First-principles data

Zn₃MgTe₄ [I4̄2m]; DFT (r2SCAN); bulk modulus B: 46 GPa
Hf₅N₂ [C2/c]; DFT (r2SCAN); bulk modulus B: 174 GPa
Co₈NbHf₂Sc [R3m]; DFT (r2SCAN); bulk modulus B: 178 GPa
Sc₅Sb₄Te [C2/m]; r²SCAN+rVV10; bulk modulus B: 72 GPa